Relaxed structures from a DFT study of the gas-phase protolysis Rh(MeCp)(chd) + HI → Rh(chd)I + MeCpH; MeCpH: 1-methylcyclopentadiene, chd: 1,3-cyclohexadiene

They can include metastable forms and fragments. Learned potentials proposed many of the starting structures.

The products' complex (12 C, 16 H, 1 I and 1 Rh atoms, singlet), relaxed in ωB97X-D3(BJ):
30
pbc="F F F"
Rh 0.284 0.119 -0.062
C -1.13 -1.156 2.698
H -1.02 -1.289 3.788
H -2.103 -0.682 2.5
H -1.123 -2.153 2.232
C 0 -0.337 2.157
C -0.033 1.041 1.878
H -0.892 1.703 1.997
C 1.261 1.415 1.342
H 1.55 2.413 1.012
C 2.047 0.244 1.302
H 3.077 0.217 0.946
C 1.461 -0.75 2.29
H 1.826 -0.571 3.322
C 0.135 1.649 -1.538
H 0.605 2.614 -1.333
C -1.171 1.341 -1.032
H -1.722 2.064 -0.424
C -1.577 -0.007 -1.195
H -2.465 -0.333 -0.643
C -1.32 -0.709 -2.516
H -2.1 -0.39 -3.23
H -1.435 -1.792 -2.374
C 0.086 -0.387 -3.053
H 0.671 -1.309 -3.165
H 0.032 0.087 -4.049
C 0.826 0.555 -2.121
H 1.892 0.692 -2.326
I 0.696 -2.492 -0.433
H 1.642 -1.798 2.029
